AgFeS2 in I-42d | r²SCAN | formation energy -0.44 eV per atom
YCu3(OH)6Cl3 in P-3m1 | r²SCAN | formation energy -1.35 eV per atom
Tc2Dy2O7 in Fd-3m | r²SCAN | formation energy -2.77 eV per atom
LaMo3B4O12 in R32 | r2SCAN+U | formation energy -2.62 eV per atom
CrAgOF4 in P-1 | r2SCAN+U | formation energy -1.97 eV per atom
AlAuTe2 in Ibam | r2SCAN+rVV10 | formation energy -0.34 eV per atom
GaV3O8 in Cm | r2SCAN+U | formation energy -2.33 eV per atom
AlLiK2P2 in Ibam | r²SCAN | formation energy -0.79 eV per atom
Ca2SrP2 in P-3m1 | r2SCAN+rVV10 | formation energy -1.35 eV per atom
Mn2GeS4 in Pnma | r²SCAN | formation energy -0.81 eV per atom
Co2(SeO3)F2 in Pnma | r2SCAN+U | formation energy -1.62 eV per atom
ZrInCuS3 in Cmcm | r²SCAN | formation energy -1.11 eV per atom